Computed values

At the r²SCAN+rVV10 level, Mn replacing Ni at the coincidence-site interface joining the (110) face of NiAl to a graphene bilayer (energetically preferred site, 1.04 nm² of interface per solute atom, supercell of 9:20 surface unit cells, rotated 30°, graphene strain 0.8% and -1.2%) (remark: an idealized interface, with no sites tried inside the graphene) shows a nearest Al neighbor distance of the Mn solute of 2.62 angstrom, a nearest Ni neighbor distance of the Mn solute of 2.81 angstrom, a nearest C neighbor distance of the Mn solute of 3.58 angstrom, an atoms-in-molecules (AIM) charge of the Mn solute atom of -0.01 e, a Hirshfeld spin moment of the Mn solute of 3.95 μ_B and a site volume of the Mn solute from Voronoi tessellation of 17.7 Å3.